Calculated properties

crystal, symmetry, theory, remark, bulk modulus divided by modulus of rigidity, vl [km s⁻¹], transverse sound velocity [km s⁻¹], average sound speed v_avg [km s⁻¹], ΘD [K], "κph,min [W/m-K]"
Sc6Ni5Zn, Cmmm, r2SCAN, "metallic, and in good metals electrons carry most of the heat", 2.34, 5.64, 2.94, 3.29, 389, 1.0